DFT results

Compound & Space group & Functional & Calculated difference between the lowest direct and fundamental band gaps (E_dir − Eg) in DD-RSH-CAM [eV] \\
\hline
Cd3ZnS4 & P-43m & DD-RSH-CAM with spin-orbit coupling & 0.00 \\
MgBe3SiC3 & P21/m & DD-RSH-CAM & 0.34 \\
orthorhombic NaSi2N3 & Cmc21 & DD-RSH-CAM & 0.08 \\
monoclinic Sr2BN5 & C2/m & DD-RSH-CAM with spin-orbit coupling & 0.23 \\
TlInI2 & Amm2 & DD-RSH-CAM with spin-orbit coupling & 0.00 \\
orthorhombic InCdBr3 & Cmcm & DD-RSH-CAM with spin-orbit coupling & 0.21 \\
chalcopyrite BeGeP2 & - & DD-RSH-CAM with spin-orbit coupling & 0.24 \\
tetragonal CsSiBS4 & I-4 & DD-RSH-CAM with spin-orbit coupling & 0.42 \\